First-principles data

Within HSE06, O vacancy in the vicinity of the a-Al2O3/a-ZrO2 interface (interface 2, depth 3.1 Å into a-Al2O3, 3 aluminum neighbors) (remark: one site in one model; a metastable level; this method missed its lab check) is found to have an ε(+1/0) − E_VBM, a-ZrO2 of 3.67 eV, a depth of the (+1/0) defect level below the conduction band edge of amorphous ZrO2 of 1.39 eV, an ε(+1/0) − E_VBM, a-Al2O3 of 3.38 eV and a depth of the (+1/0) defect level below the conduction band edge of amorphous Al2O3 of 2.06 eV.